According to r²SCAN ΔSCF on r²SCAN+rVV10 geometries, a C atom (bonded to 3 C and Pt) of intact adsorbed Pt(MeCp)Me3 on bare amorphous InGaZnO4 (coverage 0.86 per nm²) (remark: not checked against measurements; one small patch, and a learned potential made the glass) has a core-level C 1s binding-energy shift (relative to C bonded to 3 C and Pt in gaseous Pt(MeCp)Me3) of 0.53 eV, an initial-state part of the C 1s shift (relative to C bonded to 3 C and Pt in gaseous Pt(MeCp)Me3) of 1.58 eV and a final-state (screening) part of the C 1s shift (relative to C bonded to 3 C and Pt in gaseous Pt(MeCp)Me3) of -1.05 eV.